Computed values

Au4CuAg4 (I-42m), on the lattice of Au4CuIn4; HSE06 hybrid DFT; density of states within about 0.2 eV of the Fermi level 0.233 states/eV per atom
PtN2 (Pa-3), +1% uniaxial strain along [001]; HSE06 hybrid DFT; theoretical band gap 2.57 eV
rhombohedral S6 Sn2 V1 (R-3); HSE06 hybrid DFT; density of states within about 0.2 eV of the Fermi level 0.255 states/eV per atom
rhombohedral Ca1 I1 N1 Sr1 (R3m); PET-OMat-S (machine-learned potential); elastic Debye temperature 280.6 K